When Hf2ZrVN4 (hafnium zirconium vanadium nitride) (Pmm2, #25) (same cell size and shape as Hf2ZrTaN4) is calculated with TM, the calculated electronic band gap is 0.00 eV.
When GeSi3 (P3m1, #156) (under 2 GPa) is calculated with DFT (PBEsol), the calculated electronic band gap is 0.23 eV.
When Cs2MoOBr5 (I4mm) (-1.5% biaxial strain in the (001) plane) is calculated with HSE06 hybrid DFT, the calculated electronic band gap is 2.43 eV.
We ran DFT (PBEsol) on LuAlNb2O8 (lutetium aluminum niobium oxide) (Cm, #8) (same cell size and shape as LuGaNb2O8) and found that its calculated electronic band gap is 3.23 eV.